First-principles data

Task: estimate the r²SCAN result for Ca₂Pt₂Ga in Immm.
Answer: reflectance (450 nm) 42 %, reflectance (550 nm) 51 %, reflectance (633 nm) 49 % and reflectance (650 nm) 49 %

Q: What does r²SCAN give for Y₆As₂PSe₃ in C2/m?
A: The reflectance (450 nm) is 25 %, the reflectance (550 nm) is 18 %, the reflectance (633 nm) is 8 % and the reflectance (650 nm) is 7 %.